First-principles data

Compound; Space group; Case; Method; Remark; Surface energy γ [J/m^2]
TaPd2; I4/mmm; (001) surface, 12.5 Å film; PET-MAD-S 1.6 (machine-learned potential); -; 2.00
(110)-oriented Hf2FePtSb2 surface; I-42d, no. 122; t_film = 10.9 Å; PET-OMat-S (machine-learned potential); -; 1.42
VRu3Ge2; P4/mmm; (101) surface, 5.7 Å film; PET-OMat-S (machine-learned potential); -; 1.84
FePt2; I41/amd; (001) surface, 23.0 Å film; PET-OMat-S (machine-learned potential); -; 2.27
(110)-oriented TaMn2Ge surface; Fm-3m, no. 225; t_film = 4.2 Å; GGA-PBEsol; -; 2.25
(010)-oriented CrZrTaC3 surface; Imm2, no. 44; t_film = 6.7 Å; HSE; doubtful: it includes the strain energy of another functional's geometry; 1.74
(100)-oriented HfGe surface; Cmcm, no. 63; t_film = 9.3 Å; r²SCAN+D3(BJ)+SOC; doubtful: it includes the strain energy of another functional's geometry; 2.41
MgHf2O5; Cmcm; (001) surface, 5.2 Å film; optB88-vdW; doubtful: it includes the strain energy of another functional's geometry; 1.94